DFT results

We ran r2SCAN on Y2Nb3Ge4 (P21/c) and found that its DOS(EF) is 0.47 per eV per atom. When MgCoGe (P4/nmm) is calculated with r2SCAN, the DOS(EF) is 0.41 per eV per atom. When ScNiP2 (P4/nmm) is calculated with r2SCAN, the DOS(EF) is 0.63 per eV per atom. When LaRhPdIn2 (P4/nmm) is calculated with r2SCAN, the DOS(EF) is 0.57 per eV per atom.